DFT results

We ran r²SCAN on ordered Sn0.25Si0.75 (Cm) ((001)-plane biaxial strain: +3%, cell clamped out of plane) and found that its lowest ω_opt(Γ) (< 0 if imaginary) is 67.58 cm-1. We ran r2SCAN+D3(BJ) on the sodium thallium niobium oxide Na2TlNbO4 (I-42m) ((001) plane strained biaxially by -2%) (remark: without LO-TO splitting) and found that its highest-frequency Γ mode without LO–TO splitting is 815 cm-1. When the rubidium mercury bismuth fluoride RbHgBiF6 (P312) is calculated with PBEsol (remark: doubtful), the conduction-band effective mass is 6.31 m₀. When TiCo2Pt intermetallic (P4/mmm) ((001)-plane biaxial strain: -2.25%, cell clamped out of plane) is calculated with r²SCAN (remark: doubtful), the magnetization M is 0.46 μB/atom. When the yttrium scandium copper oxide Y2ScCu3O6 (C2/m) is calculated with WC (remark: doubtful: it includes the strain energy of another functional's geometry), the alloy formation enthalpy from the R-3m parent compounds ScCuO2 and YCuO2 is 10.59 meV/atom. We ran PET-OMat-S+D3(BJ) (machine-learned potential) on cubic gallium monoarsenide (uniaxially strained by +3.6% along [111], zero transverse strain) and found that its lowest ω_opt(Γ) (< 0 if imaginary) is 245.5 cm-1. We ran PBEsol on NaYSeTe (I212121) (remark: without LO-TO splitting) and found that its highest-frequency Γ mode without LO–TO splitting is 230 cm-1. We ran r²SCAN on La3RuZn2 intermetallic (P4/mmm) ((001) plane strained biaxially by -1.6%) and found that its ε_⊥ (normal to the (001) plane) is 2.053 %. We ran HSE06 on CuAgMnSiTe4 (I-4) and found that its ΔH_f is -0.32 eV per atom. When CdAgBi (P63mc) is calculated with rev-vdW-DF2 (remark: without LO-TO splitting), the highest-frequency Γ mode without LO–TO splitting is 115 cm-1. When Hg2CdSeTe2 (Cm) is calculated with r²SCAN, the lowest ω_opt(Γ) (< 0 if imaginary) is 19.39 cm-1, the lattice thermal conductivity (κ_xx + κ_yy + κ_zz)/3 at 300 K is 0.679 W/m-K and the Tr(κ_L)/3 at 300 K with zero isotopic mass variance is 0.680 W/m-K. We ran PET-OMat-S+D3(BJ) (machine-learned potential) on the cesium potassium selenide CsKSe (F-43m) (remark: without LO-TO splitting) and found that its highest-frequency Γ mode without LO–TO splitting is 101 cm-1.